r2SCAN+rVV10 gives the band of the Si-H stretch of SiH2 bonded to two O (2 modes per cell) at the reacting site after the step O-H* + O-SiH3* → (O)2SiH2* + H2 (earlier: SiH3(NiPr2) binds at O-H and loses NiPr2 as HNiPr2) on amorphous SiO2 slab bearing 4.1 OH per square nanometer of surface (supercell cross-section 1.5 nm²) (remark: one small patch, and a learned potential made the glass; the product may have lower forms) a mean length of the stretching bonds of 1.471 Å and a Cartesian force constant between the bond's two atoms (along the bond) of 17.6 eV/Å².
dielectric-dependent range-separated hybrid r2SCAN gives h-BN (monolayer, free-standing), defect: Ti_N a most stable charge with Fermi level in mid gap of 0.00 e, a highest stable charge of 2 e and a lowest stable charge of -1 e.
ωB97X-D3(BJ) gives gaseous Sb(OH) (name: hydroxoantimony) a harmonic wavenumber (mode 1 of 3 in ascending order) of 628 cm-1, a harmonic wavenumber (mode 2 of 3 in ascending order) of 806 cm-1 and a harmonic wavenumber (mode 3 of 3 in ascending order) of 3884 cm-1.
PBE0-D3(BJ)//ωB97X-D3(BJ) predicts that the gas-phase dissociative electron attachment e⁻ + SiI(NMe2) → Si(NMe2)⁻ + I (remark: not checked against measurements; a ground state's spin is unsure) has a thermochemical threshold energy at 0 K of 2.81 eV.
harmonic transition-state theory on optB88-vdW//rev-vdW-DF2 predicts that the dissociation of adsorbed HF into adsorbed F and H on Ru(0001) with 9.8 preadsorbed O atoms per nm² (cell cross-section 1.02 nm^2) (remark: the same calculation in rev-vdW-DF2 missed its lab check on clean surfaces' barriers) has a log10 of the forward rate constant in s⁻¹ (200 °C) of 3.9, a log10 of the forward rate constant in s⁻¹ (300 °C) of 5.5, a log10 of the forward rate constant in s⁻¹ (400 °C) of 6.6, a log10 of the backward rate constant in s⁻¹ (300 °C, per site at unit coverages) of 7.1 and a log10 of the reaction probability per collision from the gas (300 °C, if the layer doesn't block it) of -6.1.
r2SCAN+rVV10 gives HNMe2 adsorbed on a free monolayer of MoS2 (associative (non-dissociative) adsorption at 0.72 nm⁻²) a net Bader charge on the adsorbate of 0.05 e and a vacuum level shift on adsorption of -0.39 eV.
PBEsol ΔSCF on r2SCAN+rVV10 geometries gives a C atom (bonded to H, 2 C and Ru, and to Ti of the surface; C-C 1.49 Å, C-Ru 2.23 Å, C-surface Ti 2.39 Å) of intact adsorbed RuCp2 on bare C54-TiSi2(001) (coverage 0.64 per nm²) (remark: its lab check passed, but had no case like this; the thin slab distorts; the surface is metastable, as it has a lower form; partly dissociated, with a bond stretched by over 18%) a core-level C 1s binding energy (from the Fermi level, calibrated to one measured line) of 284.57 eV.
r2SCAN+rVV10 predicts that the reaction Hacac → acac* + H* (by O-H scission; Hacac = acetylacetone (enol)) on amorphous Ta2O5 surface bearing 4.7 OH groups per nm² (simulation cell cross-section 1.27 nm²) (remark: this method missed its lab check on barriers; one patch of a glass that a learned potential made; the slab has a lower form) has an activation barrier (from the adsorbed state) of 0.22 eV and a transition-state energy (relative to the separated reactants) of -1.14 eV.
r²SCAN predicts that an O atom (bonded to 1 In, 1 Ga and 2 Zn; 3.34 Å from the defect) at an O vacancy (charge +2; the missing O was bonded to 2 In and 1 Ga; nearest metals Ga at 2.4 Å, In at 2.5 Å, In at 2.5 Å, Ga at 3.0 Å and Zn at 3.1 Å) in glassy InGaZnO4 (remark: not checked against measurements; a learned potential made the glass; without the cell's charged background, about 0.2 eV higher per unit of positive charge; with the core hole its sign may differ) has an initial-state O 1s binding-energy shift (relative to its element's mean in the defect-free film) of 0.13 eV and an initial-state O 1s binding-energy shift (relative to the same atom without the defect) of 0.11 eV.
PBE0-D3(BJ) gives gaseous GaCl(OH)2 a Ga-Cl distance (centre to ligand) of 2.128 Å, a Ga-O distance (centre to ligand) of 1.755 Å, an intrinsic atomic orbital charge on the central Ga of 1.16 e and a Bader charge on the central Ga of 1.80 e.
ωB97M-V//r2SCAN+rVV10 gives the ligand transfer F* + Hhfac → hfac* + HF, which hands hfac to a top Hf atom (originally bonded to 5 F and 3 O) on HfO2(-111) (monoclinic, fluorinated surface, 18.3 F/nm²) (1.31 nm^2 surface supercell) (remark: r2SCAN+rVV10 missed its lab check on barriers; includes a rearrangement after desorption; the barrier may be largely the molecule's release from another site; the starting site has a lower form; the surface is metastable, as it has a lower form) an overall barrier (largest rise from any state to a later one, desorption included) of 1.18 eV.
HSE06 on r2SCAN geometries predicts that an In atom (bonded to 6 O; 2.70 Å from the defect) at an O vacancy (charge +2; the missing O was bonded to 2 In and 2 Zn; nearest metals Zn at 2.3 Å, In at 2.5 Å, In at 2.7 Å, Zn at 3.1 Å and Zn at 3.2 Å) in a-InZnO (In:Zn = 1:1) (remark: such values missed their lab check, which had only other elements; a learned potential made the glass) has a quadrupole coupling C_Q of ¹¹⁵In of 245 MHz.
r2SCAN on r2SCAN+rVV10 geometries predicts that a C atom (in C8H8O2Ru; bonded to H, 2 C and Ru; one of 4 alike) of reacted tricarbonyl(1,3-cyclohexadiene)ruthenium (split into C8H8O2Ru (on W) and CO (on W)) on W(110) (clean surface) (surface concentration Γ = 0.88 nm⁻²) (remark: other products may be lower) has a Bader charge of C (ground state) of -0.05 e, a Bader charge of C (with the core hole, counting its charge) of -1.21 e, an adsorbate's gain of Bader electrons with the core hole (which overstates the charge transfer) of 0.90 and a range of the initial-state C 1s shifts over the like atoms (highest less lowest) of 0.34 eV.
LDA gives rutile TiO2 with 1 Sn for Ti in 8 formula units (stress-free, space group C2/m, the ideal rutile cell's axes a ≤ b, single domain at 0 K and fixed strain) (remark: the same calculation in r2SCAN+rVV10 missed its lab check; undoped rutile TiO2 comes out much too soft) a mean static permittivity of 340, a static permittivity along a of 412, a static permittivity along b of 412 and a static permittivity along c of 195.
optB88-vdW//r2SCAN+rVV10 gives the reaction Mo(cht)(CO)3 → C10H7MoO3* + H* (by C-H scission, on the surface's metal atoms; Mo(cht)(CO)3 = tricarbonyl(cycloheptatriene)molybdenum) at a full inhibitor layer of butanethiol (bound by BuSH → C4H9S* + ½ H2; 5.6 per nm²) on clean TiN(100) surface (simulation cell cross-section 1.78 nm²) (remark: not checked against measurements; from a constrained structure, not a true saddle; its electronic state is in doubt; other bonds change too; the inhibitors move aside, over an unknown barrier; the reference layer relaxed to a lower form) an activation barrier (from the adsorbed state) of 7.19 eV.
HSE06-D3(BJ)//r2SCAN+rVV10 with a ωB97M-V cluster correction predicts that the etch step H(g) → H (on its neighbour Si), with the surface's Si-Si parted (the first reaction of H• near the Si-Si back bond of (*Si)2(*SiH)SiH) on Si(100)(2×1)-H, one H atop each dimer atom (1.18 nm^2 surface supercell) (remark: not checked against measurements) has a reaction energy (from the separated reactants to the product) of -0.96 eV.
rev-vdW-DF2 predicts that the reaction CH3CCHC(C)O* → CH3CCHCC* + O* on Mo(321) (remark: this method missed its lab check) has an activation barrier from the adsorbed reactant of 0.58 eV.
ωB97M-V//ωB97X-D3(BJ) predicts that the reaction WFCl3(g) + e⁻ → WFCl2(g) + Cl⁻(g) (remark: not checked against measurements) has a thermochemical threshold energy at 0 K of 0.20 eV.
LC-ωPBE-D3(BJ)/SMD//B3LYP-D4 gives the aqueous cleavage of the Si-Si bond of Si(OH)-Si under the dimer of a nine-atom cage cut from Si(100) and capped with H (a cluster model of silicon) by HF2⁻ (3 further explicit waters, etchant at 1 mol/L, associative path) (remark: this method missed its lab check) a Gibbs energy barrier at 25 °C (largest rise from the reactants or any minimum reached first) of 81.5 kJ/mol and a log10 of the Eyring rate per bond in s⁻¹ (25 °C, 1 mol/L of etchant) of -1.5.
PBE0-D3(BJ)//ωB97X-D3(BJ) predicts that the gas-phase abstraction Ru(EtCp)(dmpd) + H → Ru(cyclo[C(CHCH3)CHCHCHCH])(dmpd) + H2 (dmpd: 2,4-dimethylpentadienyl) (remark: the same calculation in ωB97M-V missed its lab check on transition metals' reaction enthalpies) has a reaction enthalpy at 298 K of -55.2 kJ/mol.
TASK on r2SCAN geometries gives In-substituted beta-Ga2O3 (C2/m, Ga-site fraction 1.67%, dopant concentration 6.3×10²⁰ cm⁻³) (r2SCAN cell dimensions of the dopant-free crystal, periodic neutral dopants on 6-coordinate sites with O ligands, spin-orbit effects excluded) (remark: not checked against measurements) a shift of the valence band edge on doping (aligned at the host's cores) of -0.006 eV, a spectral weight kept by the valence band edge of 99 %, a share of the valence band edge on In of 0.2 %, a shift of the conduction band edge on doping (aligned at the host's cores) of 0.003 eV, a spectral weight kept by the conduction band edge of 100 % and a share of the conduction band edge on In of 1.2 %.
r²SCAN gives interstitial H (H_i) in germanium (at the measured lattice, charge -1, C3v symmetry, local vibrational mode: the 2nd highest of 2, a bend or wag of H across its bond to Ge, 2-fold degenerate) (remark: the cell may be too small) an isotope shift of the harmonic wavenumber (D in place of the defect's H) of -215.8 cm-1 and a harmonic H/D wavenumber ratio (D in place of the defect's H) of 1.408.
r2SCAN+rVV10 gives the clean Cu(111) surface after uptake of 4.6 O atoms/nm² (0.66 nm^2 surface supercell) a mean Bader charge before the modification (surface Cu bonded to 1 O of the added atoms) of -0.03 e, a mean Bader charge after the modification (surface Cu bonded to 1 O of the added atoms) of 0.28 e, a mean length of the intact back bonds to Cu before the modification (surface Cu bonded to 1 O of the added atoms) of 2.513 Å and a mean length of the intact back bonds to Cu after the modification (surface Cu bonded to 1 O of the added atoms) of 2.530 Å.
HSE predicts that a complex of a native N interstitial and B incorporated on the Ga sublattice (N_i–B_Ga) in gallium(III) nitride (charge +1, spin 1, about Cs symmetry, nucleus: Ga with 4 N at 1.89 to 2.12 Å, 2.12 Å from the atom with the most spin) has a quadrupole coupling eQVzz/h of ⁶⁹Ga of 67.8 MHz, a field-gradient asymmetry η of 0.19, a net spin on the atom (in its Voronoi cell) of 0.017 electrons, a net p spin on the atom (in its PAW sphere) of 0.002 electrons and a net d spin on the atom (in its PAW sphere) of 0.012 electrons.